Computed values

We ran HSE06 ΔSCF on r2SCAN+rVV10 geometries on a surface Ge atom (bonded to 3 Ge, and to N of the adsorbate; 0.1 Å above the adsorbate-free surface's top heavy atom) beside the adsorbed product of the step Ge-H* + SiH3(NiPr2) → Ge-NiPr2* + SiH4 on H-terminated Ge(100)-(2×1) (one H per dimer atom) (adsorption density 0.78 nm⁻²) (remark: a 3p hole stands in for the 3d one; the product may have lower forms) and found that its Ge 3d5/2 core-level binding energy (CLBE, from the surface's pre-adsorption vacuum level, aligned to one measured peak) is 34.05 eV and its XPS chemical shift of Ge 3d5/2 from the substrate component is 0.34 eV.